Crystal & Symmetry & Theory & Remark & Result \\
\hline
rhombohedral Co$_{3}$AuSn$_{6}$ & #166 & PBEsol & - & lowest optical phonon frequency at Γ (imaginary shown as negative) 60.51 1/cm \\
ScCrMo4 & C2/m & PET-OMat-S (machine-learned potential) & - & lowest optical phonon frequency at Γ (imaginary shown as negative) 135.3 1/cm \\
rhombohedral Li$_{3}$AuS$_{2}$ & #155 & SG4 & - & lowest optical phonon frequency at Γ (imaginary shown as negative) -98.66 1/cm; average electronic part of the relative permittivity 4.145; long-wavelength refractive index n$_{∞}$ averaged over polarisation directions 2.036; refractive index difference n$_{e}$ − n$_{o}$ 0.353 \\
orthorhombic Ta$_{4}$IrCu$_{3}$ & #47 & SevenNet-0 (machine-learned potential) & - & lowest optical phonon frequency at Γ (imaginary shown as negative) -25.04 1/cm \\
trigonal SnHg$_{2}$STe$_{2}$ & #164 & PET-OMat-S (machine-learned potential) & - & lowest optical phonon frequency at Γ (imaginary shown as negative) -65.76 1/cm \\
monoclinic LaNiAl & #12 & HSE06 & - & lowest optical phonon frequency at Γ (imaginary shown as negative) 80.86 1/cm \\
tetragonal Pt$_{3}$Ni$_{5}$ & #119 & EAM (force field) & - & lowest optical phonon frequency at Γ (imaginary shown as negative) 89.42 1/cm \\
MgCdHg2Te4 & P4mm & PET-MAD-S 1.6 (machine-learned potential) & - & lowest optical phonon frequency at Γ (imaginary shown as negative) 26.61 1/cm \\
BaAg2GaSe4 & I-42m & PET-OMAD-S (machine-learned potential) & - & lowest optical phonon frequency at Γ (imaginary shown as negative) -47.77 1/cm \\
Bi2CF2 & P-3m1 & SevenNet-0 (machine-learned potential) & - & lowest optical phonon frequency at Γ (imaginary shown as negative) -129.9 1/cm \\
orthorhombic Ti$_{3}$TaCo$_{4}$Al$_{4}$ & #25 & PBEsol & - & lowest optical phonon frequency at Γ (imaginary shown as negative) 79.23 1/cm \\
tetragonal Ti$_{4}$TaCu$_{5}$ & #123 & PET-OMat-S (machine-learned potential) & - & lowest optical phonon frequency at Γ (imaginary shown as negative) 51.89 1/cm \\
rhombohedral BaCa$_{2}$Zn$_{2}$CdSn & #160 & PBEsol & - & lowest optical phonon frequency at Γ (imaginary shown as negative) 39.89 1/cm \\
monoclinic Ba$_{4}$W$_{2}$SO$_{7}$ & #12 & PET-MAD-S 1.6 (machine-learned potential) & - & lowest optical phonon frequency at Γ (imaginary shown as negative) 73.91 1/cm \\
tetragonal BaLaFeHfO$_{6}$ & #82 & MACE-MPA-0 (machine-learned potential) & not the ground state & lowest optical phonon frequency at Γ (imaginary shown as negative) -98.55 1/cm \\
trigonal BaCaAu$_{2}$As$_{2}$ & #164 & PET-OMat-S (machine-learned potential) & - & lowest optical phonon frequency at Γ (imaginary shown as negative) 44.93 1/cm \\
hexagonal Cu$_{2}$Ag & #194 & PET-OMAD-S (machine-learned potential) & - & lowest optical phonon frequency at Γ (imaginary shown as negative) -88.11 1/cm \\
monoclinic Rh$_{3}$Pt$_{2}$Ni & #12 & MACE-MPA-0 (machine-learned potential) & - & lowest optical phonon frequency at Γ (imaginary shown as negative) 91.89 1/cm \\
rhombohedral Hf$_{3}$In$_{2}$ & #166 & PET-OMat-S (machine-learned potential) & - & lowest optical phonon frequency at Γ (imaginary shown as negative) 90.07 1/cm \\
cubic SnNi$_{3}$S$_{4}$ & #215 & PET-OMat-S (machine-learned potential) & - & lowest optical phonon frequency at Γ (imaginary shown as negative) 71.19 1/cm \\
C26H8Cl2F14N2O4 & P-1 & rVV10 & - & lowest optical phonon frequency at Γ (imaginary shown as negative) 41.15 1/cm \\
cubic LiPtSn & #216 & PBEsol & - & lowest optical phonon frequency at Γ (imaginary shown as negative) 158.4 1/cm \\
orthorhombic Zr$_{6}$FeGa$_{5}$ & #71 & PBEsol & - & lowest optical phonon frequency at Γ (imaginary shown as negative) 77.47 1/cm \\
monoclinic Mg$_{2}$SnCdTe$_{4}$ & #12 & r²SCAN & - & lowest optical phonon frequency at Γ (imaginary shown as negative) 50.23 1/cm \\
tetragonal NiAgGa$_{4}$ & #123 & SevenNet-l3i5 (machine-learned potential) & doubtful: it relaxed to a cell whose proportions differ from the given one's by over 8% & lowest optical phonon frequency at Γ (imaginary shown as negative) 66.75 1/cm \\
zavaritskite (BiOF) & - & r²SCAN & - & lowest optical phonon frequency at Γ (imaginary shown as negative) 61.57 1/cm \\
tetragonal Ni$_{4}$N$_{3}$ & #139 & SevenNet-l3i5 (machine-learned potential) & - & lowest optical phonon frequency at Γ (imaginary shown as negative) 63.91 1/cm \\
orthorhombic CdAlNO & #26 & MACE-MPA-0 (machine-learned potential) & - & lowest optical phonon frequency at Γ (imaginary shown as negative) 59.94 1/cm \\
orthorhombic CaLaAgSSe$_{2}$ & #63 & PET-MAD-S 1.6 (machine-learned potential) & - & lowest optical phonon frequency at Γ (imaginary shown as negative) 49.90 1/cm \\
monoclinic Y$_{4}$Ni$_{4}$Ga & #12 & PBEsol & - & lowest optical phonon frequency at Γ (imaginary shown as negative) 83.10 1/cm \\
orthorhombic Al$_{6}$PSb$_{5}$ & #47 & PBEsol & - & lowest optical phonon frequency at Γ (imaginary shown as negative) -70.03 1/cm \\
monoclinic Cs$_{2}$TiF$_{2}$I$_{4}$ & #12 & PET-MAD-S 1.6 (machine-learned potential) & - & lowest optical phonon frequency at Γ (imaginary shown as negative) 10.01 1/cm \\